DFT results

[r2SCAN with semicore states] low-density a-InGaZnO₄ model with ρ = 5.24 g·cm⁻³, Zn atom (bonded to 4 O at 1.96 to 2.14 Å), defect-free, quenched sample 5 (remark: such values missed their lab check; a learned potential made the glass): ⁶⁷Zn quadrupole coupling constant (C_Q) = 19.6 MHz